Computed values

| Crystal | System | Functional | Remark | Bader charge on Hf in the ground state [e] | Final-state Bader charge of Hf, including the core-hole charge [e] |
|---|---|---|---|---|---|
| bare, unpassivated (001) surface of the monoclinic polymorph of HfO₂ | surface Hf atom (bonded to 6 O; 0.9 Å below the adsorbate-free surface's top heavy atom) beside reacted Cl2 (split into Cl (on Hf) and Cl (on O)), θ = 0.95 nm⁻² | r2SCAN on r2SCAN+rVV10 geometries | the surface is metastable, as it has a lower form; other products may be lower | 2.61 | 2.75 |